r2SCAN + Boltzmann transport with a constant mean free path predicts that LaNiBN (space group P4/nmm) (r2SCAN structure) (remark: this method missed its lab check) has an apparent Hall density at T = 295 K based on the magnitude of the average R_H of 3.09 ×10²² cm⁻³ and a Hall mobility per nm of mean free path at 295 K of 1.68 cm2/V·s.
LAK + Boltzmann transport with a constant mean free path gives PdPb2 (space group I4/mcm) (r2SCAN structure) (remark: the same calculation in r2SCAN missed its lab check) an apparent Hall density at T = 295 K based on the magnitude of the average R_H of 4.12 ×10²² cm⁻³ and a Hall mobility per nm of mean free path at 295 K of 1.23 cm2/V·s.
LAK + Boltzmann transport with a constant mean free path predicts that cubic thallium (Tl) (space group Im3̄m) (r2SCAN-relaxed structure) (remark: the same calculation in r2SCAN missed its lab check; the lattice has imaginary phonons at 295 K in one or more functionals) has an apparent Hall density at T = 295 K based on the magnitude of the average R_H of 27.0 ×10²² cm⁻³ and a Hall mobility per nm of mean free path at 295 K of 0.237 cm2/V·s.
LAK + Boltzmann transport with a constant mean free path predicts that hexagonal PbNb₃S₆ (space group P6₃/mcm) (r2SCAN-relaxed structure) (remark: the same calculation in r2SCAN missed its lab check; so anisotropic that a polycrystal's value can lie far from the mean; numerically unsure, as it hardly conducts in one direction) has an apparent Hall density at T = 295 K based on the magnitude of the average R_H of 0.564 ×10²² cm⁻³.
r2SCAN + Boltzmann transport with a constant mean free path predicts that tetragonal Ta₅As₄ (space group I4/m) (r2SCAN-relaxed structure) (remark: this method missed its lab check; so anisotropic that a polycrystal's value can lie far from the mean) has an apparent Hall density at T = 295 K based on the magnitude of the average R_H of 0.781 ×10²² cm⁻³ and a Hall mobility per nm of mean free path at 295 K of 2.62 cm2/V·s.
r2SCAN + Boltzmann transport with a constant mean free path gives orthorhombic LaNi₅P₃ (space group Cmcm) (at the r2SCAN equilibrium geometry, lattice constants ordered a < c < b) (remark: this method missed its lab check) an apparent Hall density at T = 295 K based on the magnitude of the average R_H of 3.97 ×10²² cm⁻³ and a Hall mobility per nm of mean free path at 295 K of 0.876 cm2/V·s.
r2SCAN + Boltzmann transport with a constant mean free path predicts that hexagonal YNiAl (space group P6̄2m) (r2SCAN-relaxed structure) (remark: this method missed its lab check; the bands' parts of the mean Hall coefficient nearly cancel, so unequal scattering could change even its sign; so anisotropic that a polycrystal's value can lie far from the mean) has an apparent Hall density at T = 295 K based on the magnitude of the average R_H of 13.8 ×10²² cm⁻³ and a Hall mobility per nm of mean free path at 295 K of 0.364 cm2/V·s.
LAK + Boltzmann transport with a constant mean free path predicts that orthorhombic HfRhGe (space group Pnma) (structure optimized with r2SCAN, axes chosen so that c > a > b) (remark: the same calculation in r2SCAN missed its lab check) has an apparent Hall density at T = 295 K based on the magnitude of the average R_H of 8.31 ×10²² cm⁻³ and a Hall mobility per nm of mean free path at 295 K of 0.452 cm2/V·s.
r2SCAN + Boltzmann transport with a constant mean free path predicts that tetragonal LaOs₄B₄ (space group P4₂/n) (r2SCAN-relaxed structure) (remark: this method missed its lab check) has an apparent Hall density at T = 295 K based on the magnitude of the average R_H of 1.80 ×10²² cm⁻³ and a Hall mobility per nm of mean free path at 295 K of 1.70 cm2/V·s.
r2SCAN + Boltzmann transport with a constant mean free path gives Li2PtSb (space group F-43m) (r2SCAN structure) (remark: this method missed its lab check) an apparent Hall density at T = 295 K based on the magnitude of the average R_H of 2.45 ×10²² cm⁻³ and a Hall mobility per nm of mean free path at 295 K of 2.19 cm2/V·s.
LAK + Boltzmann transport with a constant mean free path gives orthorhombic LuNi (space group Pnma) (r2SCAN-relaxed structure, b < c < a) (remark: the same calculation in r2SCAN missed its lab check; so anisotropic that a polycrystal's value can lie far from the mean) an apparent Hall density at T = 295 K based on the magnitude of the average R_H of 10.5 ×10²² cm⁻³ and a Hall mobility per nm of mean free path at 295 K of 0.433 cm2/V·s.
r2SCAN + spin-orbit coupling + Boltzmann transport with a constant mean free path predicts that TaNi3 (space group Pmmn) (r2SCAN structure, axes a < c < b) (remark: the same calculation in r2SCAN missed its lab check; so anisotropic that a polycrystal's value can lie far from the mean) has an apparent Hall density at T = 295 K based on the magnitude of the average R_H of 6.29 ×10²² cm⁻³ and a Hall mobility per nm of mean free path at 295 K of 0.696 cm2/V·s.
r2SCAN + Boltzmann transport with a constant mean free path predicts that trigonal Ni₂Ga₃ (space group P3̄m1) (r2SCAN-relaxed structure) (remark: this method missed its lab check) has an apparent Hall density at T = 295 K based on the magnitude of the average R_H of 2.87 ×10²² cm⁻³ and a Hall mobility per nm of mean free path at 295 K of 1.64 cm2/V·s.
HSE06 + Boltzmann transport with a constant mean free path gives Lu3SnC (space group Pm-3m) (r2SCAN structure) (remark: the same calculation in r2SCAN missed its lab check) an apparent Hall density at T = 295 K based on the magnitude of the average R_H of 0.916 ×10²² cm⁻³ and a Hall mobility per nm of mean free path at 295 K of 3.38 cm2/V·s.
r2SCAN + Boltzmann transport with a constant mean free path gives tetragonal Hf₃Ge₂ (space group P4/mbm) (r2SCAN-relaxed structure) (remark: this method missed its lab check) an apparent Hall density at T = 295 K based on the magnitude of the average R_H of 3.74 ×10²² cm⁻³ and a Hall mobility per nm of mean free path at 295 K of 1.04 cm2/V·s.
r2SCAN + spin-orbit coupling + Boltzmann transport with a constant mean free path predicts that Pd2Sn (space group Pnma) (r2SCAN structure, axes b < a < c) (remark: the same calculation in r2SCAN missed its lab check) has an apparent Hall density at T = 295 K based on the magnitude of the average R_H of 6.13 ×10²² cm⁻³ and a Hall mobility per nm of mean free path at 295 K of 0.709 cm2/V·s.
HSE06 + Boltzmann transport with a constant mean free path gives orthorhombic Nb₅Ga₁₃ (space group Cmmm) (r2SCAN-optimized geometry with lattice parameters c < a < b) (remark: the same calculation in r2SCAN missed its lab check; so anisotropic that a polycrystal's value can lie far from the mean) an apparent Hall density at T = 295 K based on the magnitude of the average R_H of 0.780 ×10²² cm⁻³ and a Hall mobility per nm of mean free path at 295 K of 2.82 cm2/V·s.
HSE06 + Boltzmann transport with a constant mean free path gives tetragonal Cr₅B₃ (space group I4/mcm) (r2SCAN-relaxed structure) (remark: the same calculation in r2SCAN missed its lab check) an apparent Hall density at T = 295 K based on the magnitude of the average R_H of 3.16 ×10²² cm⁻³ and a Hall mobility per nm of mean free path at 295 K of 2.13 cm2/V·s.
PBEsol + Boltzmann transport with a constant mean free path predicts that cubic lutetium dodecaboride (LuB₁₂) (space group Fm3̄m) (r2SCAN-relaxed structure) (remark: the same calculation in r2SCAN missed its lab check) has an apparent Hall density at T = 295 K based on the magnitude of the average R_H of 1.34 ×10²² cm⁻³ and a Hall mobility per nm of mean free path at 295 K of 2.54 cm2/V·s.
LAK + Boltzmann transport with a constant mean free path predicts that tetragonal Hf₂Cd (space group I4/mmm) (r2SCAN-relaxed structure) (remark: the same calculation in r2SCAN missed its lab check) has an apparent Hall density at T = 295 K based on the magnitude of the average R_H of 1.05 ×10²² cm⁻³ and a Hall mobility per nm of mean free path at 295 K of 2.98 cm2/V·s.
PBEsol + Boltzmann transport with a constant mean free path gives monoclinic La₅Ru₂ (space group C2/c) (r2SCAN-relaxed structure, b < c < a) (remark: the same calculation in r2SCAN missed its lab check) an apparent Hall density at T = 295 K based on the magnitude of the average R_H of 4.41 ×10²² cm⁻³ and a Hall mobility per nm of mean free path at 295 K of 0.490 cm2/V·s.
r2SCAN + spin-orbit coupling + Boltzmann transport with a constant mean free path predicts that primitive tetragonal YRh₄B₄ (r2SCAN-relaxed structure) (remark: the same calculation in r2SCAN missed its lab check) has an apparent Hall density at T = 295 K based on the magnitude of the average R_H of 5.57 ×10²² cm⁻³ and a Hall mobility per nm of mean free path at 295 K of 0.784 cm2/V·s.
LAK + Boltzmann transport with a constant mean free path gives A15 Mo3Ga (space group Pm-3n) (r2SCAN structure) (remark: the same calculation in r2SCAN missed its lab check) an apparent Hall density at T = 295 K based on the magnitude of the average R_H of 2.78 ×10²² cm⁻³ and a Hall mobility per nm of mean free path at 295 K of 1.72 cm2/V·s.
LAK + Boltzmann transport with a constant mean free path gives epsilon1-copper germanide (at the r2SCAN equilibrium geometry, lattice constants ordered a < c < b) (remark: the same calculation in r2SCAN missed its lab check) an apparent Hall density at T = 295 K based on the magnitude of the average R_H of 4.57 ×10²² cm⁻³ and a Hall mobility per nm of mean free path at 295 K of 1.44 cm2/V·s.